Calculated properties

Cu<sub>2</sub>InF<sub>8</sub> (space group I422, no. 97) was studied in HSE, where its largest sphere-integrated Cu moment magnitude equals 0.82 Bohr magnetons.
Within r²SCAN, BaCoP (space group Cmce, no. 64) is found to have a Néel point of 40 K, a mean-field transition temperature T<sub>MF</sub> of 85 K, a magnon bandwidth of 263 meV and a spin-wave velocity along the fastest direction of 110 km s⁻¹.
Within r²SCAN with spin–orbit coupling, MgFeGe (space group P4/nmm) is found to have an orbital moment μ<sub>L</sub> of Fe for spins parallel to the c axis of 0.062 Bohr magnetons and an orbital moment of Fe for a-axis magnetisation of 0.064 Bohr magnetons.
Within r²SCAN with spin–orbit coupling, Fe3Te4 (space group R-3) is found to have a magnetocrystalline anisotropy energy per unit volume of 0.29 MJ/m³, a magnetocrystalline anisotropy energy of 0.099 meV per magnetic atom, an anisotropy field of 1.4 T, a κ (magnetic hardness) of 1.18 and a theoretical (BH)_max of 52 kJ/m³.
Ti2Co3Ni3 (space group Pmmm) was studied in r²SCAN with spin–orbit coupling, where its magnetocrystalline anisotropy energy per unit volume equals 0.065 MJ/m³, its magnetocrystalline anisotropy energy equals 0.012 meV per magnetic atom, its anisotropy field equals 0.48 T, its κ (magnetic hardness) equals 0.84 and its theoretical (BH)_max equals 23 kJ/m³.
Within HSE06 with spin–orbit coupling, electrons in LiYF4 (space group I41/a) is found to have a thermoelectric power (TEP) at 900 K with doping of 1e+18 per cubic centimetre of -759 uV/K, a thermoelectric power (TEP) at 900 K with doping of 1e+19 per cubic centimetre of -561 uV/K, a thermoelectric power (TEP) at 900 K with doping of 1e+20 per cubic centimetre of -367 uV/K and a thermoelectric power (TEP) at 900 K with doping of 1e+21 per cubic centimetre of -200 uV/K.
Within r²SCAN with HSE06 band edges, a Nd-on-Ba antisite defect (Nd<sub>Ba</sub>) in Ba<sub>2</sub>NdSbO<sub>6</sub> (space group R-3, no. 148) (in the growth that favours it most) is found to have a formation energy at the VBM for charge state +1 of -1.96 eV and a formation energy at the VBM for charge state -1 of 6.90 eV.
Within r²SCAN+rVV10, the 197Au Mössbauer spectrum of SrGdAuTe2Se (space group Cmcm) is found to have a gold quadrupole splitting Δ of -0.68 mm/s, a principal component of the electric field gradient at the gold site of -5.96 ×10²¹ V/m² and an EFG asymmetry parameter η at the Au site of 0.65.
Within r²SCAN+rVV10, a tungsten(100) contact to single-layer tin monosulfide (remark: the sheet didn't stay whole) is found to have an out-of-plane spacing between the 2D layer and the electrode of 1.751 Å.
The 197Au Mössbauer spectrum of MgAu(SeO3)2 (space group C2/m) was studied in r²SCAN, where its gold quadrupole splitting Δ equals 2.41 mm/s, its principal component of the electric field gradient at the gold site equals 22.5 ×10²¹ V/m² and its EFG asymmetry parameter η at the Au site equals 0.25.
SrHgAl (space group Imm2) was studied in r²SCAN, where its principal component of the electric field gradient at the mercury site equals 45.2 ×10²¹ V/m², its EFG asymmetry parameter η at the Hg site equals 0.15, its magnitude of e²qQ/h at the Hg site equals 423 MHz and its highest nuclear quadrupole resonance frequency of mercury equals 212 MHz.
Sr<sub>2</sub>Ti<sub>2</sub>O<sub>5</sub> (space group Pbam, no. 55) was studied in HSE, where its theoretical band gap equals 0.7 eV.
Within r²SCAN with HSE06 band edges, vanadium at the Y position in strontium yttrate (SrY<sub>2</sub>O<sub>4</sub>) (space group Fd-3m, no. 227) (in the growth that favours it most) is found to have an energy of defect formation with the Fermi level at the gap centre of 0.81 eV.
CsRe(PO4)2 (space group P-3) was studied in r²SCAN shifted to the HSE06 gap, where its coefficient of direct absorption for 589 nm light equals 3.7 per μm.
Within r²SCAN, CaAg<sub>3</sub>Rh<sub>4</sub>O<sub>12</sub> (space group Im-3, no. 204) is found to have a spin-wave stiffness constant D of 196 meV Å² and a magnetic exchange stiffness (A<sub>ex</sub>) of 0.32 pJ/m.
Within r²SCAN with spin–orbit coupling, TiNi<sub>7</sub> (space group P-6m2, no. 187) is found to have a magnetocrystalline anisotropy energy per unit volume of 0.072 MJ/m³ and a magnetocrystalline anisotropy energy of 0.0099 meV per magnetic atom.
CsHgHF<sub>6</sub> (space group Cm, no. 8) was studied in r²SCAN, where its principal component of the electric field gradient at the mercury site equals -19.2 ×10²¹ V/m² and its EFG asymmetry parameter η at the Hg site equals 0.12.
The 193Ir Mössbauer spectrum of Y<sub>2</sub>RuIrGe<sub>2</sub> (space group Pmc2<sub>1</sub>, no. 26) was studied in r²SCAN, where its iridium quadrupole splitting Δ equals 1.31 mm/s, its principal component of the electric field gradient at the iridium site equals 8.34 ×10²¹ V/m² and its EFG asymmetry parameter η at the Ir site equals 0.33.
Rh<sub>3</sub>Pd<sub>2</sub>Pt<sub>3</sub> (space group C2/m, no. 12) was studied in r²SCAN with spin–orbit coupling, where its Pd orbital magnetic moment (spin quantization axis along [1 0 −0.38]) equals 0.004 Bohr magnetons and its Pd orbital moment for magnetization along the b axis equals 0.023 Bohr magnetons.
Within HSE, a F–N defect pair (F<sub>O</sub>–N<sub>O</sub>) in α-quartz silicon(IV) oxide (remark: F_O–N_O(0) is lower with its parts further apart; the host may rearrange around F_O(0)) is found to have a binding energy E<sub>b</sub> for neutral defects (> 0 is attractive) of 3.29 eV.
AgAl(SeO<sub>4</sub>)<sub>2</sub> (space group C2/m, no. 12) was studied in GW (G0W0@r²SCAN), where its theoretical smallest direct gap equals 5.62 eV, its theoretical band gap with SOC equals 5.34 eV and its theoretical E<sub>g</sub>^dir (with SOC) equals 5.52 eV.
Within r²SCAN, BiMn<sub>2</sub>PtO<sub>8</sub> (space group Cmmm, no. 65) is found to have a T<sub>CW</sub> of 268 K.
Within r²SCAN, LaY<sub>2</sub>MgC (space group P4/mmm, no. 123) is found to have an E<sub>hull</sub> of 76 meV per atom, a cohesion energy of 4.52 eV/atom, a DOS at the Fermi level of 0.52 per eV per atom, an unrenormalized Sommerfeld coefficient γ<sub>0</sub> of 6.10 mJ/(mol K²) and a D<sub>calc</sub> of 4.40 g/cm3.
CuMnTe<sub>4</sub> (space group P2/m, no. 10) was studied in r²SCAN with spin–orbit coupling, where its Mn orbital magnetic moment (spin quantization axis along [1 0 −0.86]) equals 0.038 Bohr magnetons.